Computed values

When a neutral Ir_Ta center in monoclinic IrO₄Ta in C2/m (48 atoms per supercell, pure elements as reference) is calculated with DFT-LDA (remark: doubtful: it includes the strain energy of another functional's geometry), the formation enthalpy is 8.6 eV. When tetragonal NiTi₄Zn in P4/mmm is calculated with DFT-LDA, the near-Fermi-level density of states (DOS, window half-width ≈ 0.2 eV) is 0.846 states/eV per atom. When hexagonal STeY₂ in P6₃/mmc is calculated with TM, the near-Fermi-level density of states (DOS, window half-width ≈ 0.4 eV) is 0.334 states/eV per atom. We ran GGA-PBEsol on trigonal F₆GaInMn in P312 and found that its cell volume per atom is 16 A^3/atom. We ran r²SCAN-L on trigonal GeSi₂Ti₆ in P31m and found that its near-Fermi-level density of states (DOS, window half-width ≈ 0.4 eV) is 0.688 states/eV per atom. When monoclinic BaP₂Sb in C2/m is calculated with r2SCAN meta-GGA, the mass per unit volume is 4.752 g/cc, the mean nearest-neighbor separation is 2.555 Å, the a is 10.10 Å, the lattice constant b is 7.818 Å, the unit-cell parameter c is 6.179 Å and the ∠(a, c) of the conventional cell is 113.2 deg. When a (112̄0) slab of hexagonal AsAuSr in P6̄m2 (8.9 Å thick layer) is calculated with HSE06 hybrid DFT, the theoretical min. direct gap is 0.775 eV. When a Si_In center in trigonal As₄Ga₃In in P3m1 (1/4 substitution) is calculated with HSE06 hybrid DFT, the theoretical largest spacing between adjacent energy levels near the Fermi level is 0.868 eV and the theoretical highest occupied to lowest unoccupied eigenvalue gap is 0.000 eV. In the lab, In0.25Ga0.75As (alloy, F-43m) shows a band gap of 1.18 eV (film, strained on GaAs, optical measurement). When Sc2Bi2Se4TeS in C2/m is calculated with DFT-LDA, the theoretical bandgap energy is 0.7 eV. We ran HSE06 hybrid DFT on a Ga_Cu center in L12 Au₃Cu (1/8 substitution) and found that its substitution energy is -0.2 eV. When tetragonal Ag₃InMg₄ in P4/mmm is calculated with r2SCAN meta-GGA, the near-Fermi-level density of states (DOS, window half-width ≈ 0.4 eV) is 0.261 states/eV per atom. When monoclinic MoN₃Y in P2₁/m is calculated with r2SCAN meta-GGA, the hole eff. mass (directional harmonic avg.) is 0.750 m_0. We ran GGA-PBEsol on a neutral V_Si center (site 4 of 4) in monoclinic Ni₃Si₄Ti in Pm (32 atoms per supercell, pure elements as reference) and found that its formation enthalpy is 1.7 eV. When a neutral Te vacancy in CrPd5Te in P4/mmm (28-atom cell, from the pure elements) is calculated with r2SCAN meta-GGA (remark: not the ground state), the formation enthalpy is 2.7 eV. When triclinic AgHg₂Li₃Se₈Si₂ in P1 is calculated with HSE06 hybrid DFT (remark: doubtful: it includes the strain energy of another functional's geometry), the alloy formation enthalpy from the Pmn21 parent compounds Li₂HgSiSe₄ and Ag₂HgSiSe₄ is -0.234 meV per atom. We ran mBEEF on tetragonal AsScSe in I4/mmm and found that its theoretical highest occupied to lowest unoccupied eigenvalue gap is 0.000 eV.